Q: What does GGA-PBEsol give for the (10-10) surface of Zr2CAl MAX phase (P63/mmc) (8.5 Å film)?
A: The average nearest-neighbour interatomic distance is 2.379 Å, the slab thickness d between the centres of the outermost atoms is 6.911 Å and the shortest interatomic contact is 2.197 Å.

Q: What does GGA-PBEsol give for the (11-20) surface of In4AlP5 (R3m) (4.1 Å film)?
A: The average nearest-neighbour interatomic distance is 2.430 Å, the slab thickness d between the centres of the outermost atoms is 2.622 Å and the shortest interatomic contact is 2.298 Å.

Q: What does GGA-PBEsol give for Re2SiGe(100) (P21) (14.5 Å film)?
A: The average nearest-neighbour interatomic distance is 2.454 Å, the slab thickness d between the centres of the outermost atoms is 13.47 Å and the shortest interatomic contact is 2.397 Å.

Task: estimate the GGA-PBE result for Sc5AlN6(100) (C2/m) (14.2 Å film).
Answer: average nearest-neighbour interatomic distance 2.135 Å, slab thickness d between the centres of the outermost atoms 12.34 Å and shortest interatomic contact 1.978 Å

Q: What does GGA-PBEsol give for NiTi martensite(010) (6.0 Å film)?
A: The average nearest-neighbour interatomic distance is 2.440 Å, the slab thickness d between the centres of the outermost atoms is 3.814 Å and the shortest interatomic contact is 2.433 Å.

Q: What does GGA-PBEsol give for the (010) surface plane of bismite (bismuth(III) oxide) (16.2 Å film)?
A: The average nearest-neighbour interatomic distance is 2.152 Å, the slab thickness d between the centres of the outermost atoms is 15.37 Å and the shortest interatomic contact is 2.103 Å.

Task: estimate the GGA-PBEsol result for the (100) surface of TaNbN (P4/nmm) (6.2 Å film).
Answer: average nearest-neighbour interatomic distance 2.097 Å, slab thickness d between the centres of the outermost atoms 4.846 Å and shortest interatomic contact 2.016 Å

Task: estimate the LDA result for Ta3Nb2(001) (C2/m) (10.3 Å film).
Answer: average nearest-neighbour interatomic distance 2.709 Å, slab thickness d between the centres of the outermost atoms 8.836 Å and shortest interatomic contact 2.636 Å

Task: estimate the GGA-PBE result for Ti4NbN5(001) (Immm) (7.6 Å film).
Answer: average nearest-neighbour interatomic distance 2.022 Å, slab thickness d between the centres of the outermost atoms 6.011 Å and shortest interatomic contact 1.975 Å

Q: What does r²SCAN give for the (100) surface of IrPtGe2 (Pmn21) (5.5 Å film)?
A: The average nearest-neighbour interatomic distance is 2.443 Å, the slab thickness d between the centres of the outermost atoms is 3.672 Å and the shortest interatomic contact is 2.420 Å.

Task: estimate the GGA-PBE result for the (11-20) surface of AgCrSe2 (R3m) (7.5 Å film).
Answer: average nearest-neighbour interatomic distance 2.479 Å, slab thickness d between the centres of the outermost atoms 5.998 Å and shortest interatomic contact 2.413 Å

Q: What does GGA-PBEsol give for the (100) surface plane of yttrium oxytelluride (Y2O2Te) (I4/mmm) (5.8 Å film)?
A: The average nearest-neighbour interatomic distance is 2.354 Å, the slab thickness d between the centres of the outermost atoms is 3.934 Å and the shortest interatomic contact is 2.080 Å.